| Crystal | Space group | System | Functional | Result |
|---|---|---|---|---|
| La2Ir4CuAs3 | P-4m2 | - | r2SCAN | number of 5d electrons per lanthanum atom in filled states 2.2; La 5d-band center vs. EF (occupied states) -3.15 eV; number of 4f electrons per lanthanum atom in filled states 0.2; La 4f-band center vs. EF (occupied states) -2.13 eV; number of 5d electrons per iridium atom in filled states 8.0; Ir 5d-band center vs. EF (occupied states) -3.20 eV |
| PaOsSn | P-62m | 189Os Mössbauer spectrum | r2SCAN | mean IS (rel. to Ir-189 source) -0.79 mm/s |
| Zr2Be2Cd | Cmmm | - | r2SCAN | spectral reflectance R(λ) at 450 nm 52 %; spectral reflectance R(λ) at 550 nm 52 %; spectral reflectance R(λ) at 633 nm 52 %; spectral reflectance R(λ) at 650 nm 52 % |
| C2PN3Cl4 | #63 | - | HSE06 | computed bandgap energy 4.8 eV |
| Ti4C3Sb | #194 | - | r2SCAN | number of 5p electrons per antimony atom in filled states 3.5 |
| PuInSc2O8 | #65 | - | r2SCAN | computed smallest valence-to-conduction band separation at the same k-point 1.63 eV; computed E_gap with SO coupling 1.27 eV |
| Al2PdCo | #123 | - | r2SCAN | density of states at the Fermi level 0.26 per eV per atom |
| Ir2NaRb3O8 | #12 | - | r2SCAN | Ir–O nearest-neighbor distance 1.76 Å; Na–O nearest-neighbor distance 2.41 Å; Rb–O nearest-neighbor distance 2.75 Å |
| KAcSeS | R3m | - | r2SCAN + spin-orbit coupling | magnitude of the valence-band spin splitting 0.00 meV; conduction band spin-splitting energy 0.00 meV |
| AgCa2Sr | #62 | - | r2SCAN | number of 4d electrons per silver atom in filled states 9.9; Ag 4d-band center vs. EF (occupied states) -5.01 eV |
| ludwigite-type Ni2AlO5B | - | - | r2SCAN+U | number of 3d electrons per nickel atom in filled states 8.2; centroid of the occupied Ni 3d PDOS (E_VBM = 0) -2.70 eV; number of 3p electrons per aluminum atom in filled states 0.7; centroid of the occupied Al 3p PDOS (E_VBM = 0) -4.92 eV; number of 2p electrons per boron atom in filled states 1.0; centroid of the occupied B 2p PDOS (E_VBM = 0) -5.85 eV |
| Au4ScCa | #123 | - | r2SCAN | 3d-projected local density of states at the Fermi level per eV per calcium atom 0.46; 3d-projected local density of states at the Fermi level per eV per scandium atom 0.88; 5d-projected local density of states at the Fermi level per eV per gold atom 0.038 |
| NbKCsSeS2 | #2 | - | r2SCAN+rVV10 | electron effective mass for density of states calculations 2.0 m₀; effective density of states at the conduction band edge at 300 K 7.1e+19 cm⁻³; gap to the next-higher conduction band 0.38 eV; hole effective mass mh* 3.2 m₀; density of states effective mass of holes 6.7 m₀; effective DOS Nv (T = 300 K) 4.4e+20 cm⁻³ |
| Au4GeBi | #216 | - | r2SCAN | EFG tensor eigenvalue Vzz for Ge 0.00 ×10²¹ V/m²; EFG tensor eigenvalue Vzz for Bi 0.00 ×10²¹ V/m² |
| AlGa2Y2 | #127 | - | r2SCAN | EFG tensor eigenvalue Vzz for Y -5.70 ×10²¹ V/m²; Y-site field-gradient asymmetry parameter 0.65; EFG tensor eigenvalue Vzz for Ga -7.74 ×10²¹ V/m²; Ga-site field-gradient asymmetry parameter 0.61; modulus of the gallium nuclear quadrupole coupling e²Qq/h 32.0 MHz; max. NQR freq. (Ga) 16.9 MHz |
| Sn2Ga2Ag3 | #2 | - | r2SCAN | Ag–Ga nearest-neighbor distance 2.67 Å; Ga–Sn nearest-neighbor distance 2.91 Å |
| Ga2Sc3 | #127 | - | r2SCAN | smallest gallium–gallium separation d_min 2.54 Å; Sc–Ga nearest-neighbor distance 2.84 Å |
| GaZn7Sr2 | #115 | - | r2SCAN | modulus of the gallium nuclear quadrupole coupling e²Qq/h 14.9 MHz; max. NQR freq. (Ga) 7.43 MHz |
| Mn3S4 | #227 | - | r2SCAN | volume 19 Å³ per atom |
| Pa2LiRb3S6 | #12 | - | r2SCAN+rVV10 | electron band mass 3.40 m₀ |
| RhCoTi2 | #123 | - | r2SCAN | spectral reflectance R(λ) at 450 nm 51 %; spectral reflectance R(λ) at 550 nm 44 %; spectral reflectance R(λ) at 633 nm 46 %; spectral reflectance R(λ) at 650 nm 47 % |
| Pt2Ru | #71 | - | r2SCAN | single-crystal elastic constant C11 455 GPa; single-crystal elastic constant C12 219 GPa; single-crystal elastic constant C13 163 GPa; single-crystal elastic constant C22 376 GPa; single-crystal elastic constant C23 202 GPa; single-crystal elastic constant C33 421 GPa |
| Zn2Au2Mg3P4 | #164 | - | r2SCAN | Au–P nearest-neighbor distance 2.37 Å; Zn–P nearest-neighbor distance 2.47 Å; Mg–P nearest-neighbor distance 2.83 Å; Mg–Au nearest-neighbor distance 2.94 Å |
| TaLi6NaO6 | #166 | - | r2SCAN + spin-orbit coupling | magnitude of the valence-band spin splitting 0.00 meV; VB spin-splitting coefficient α 0.00 eV Å; conduction band spin-splitting energy 0.00 meV; conduction-band spin-splitting coefficient α 0.00 eV Å |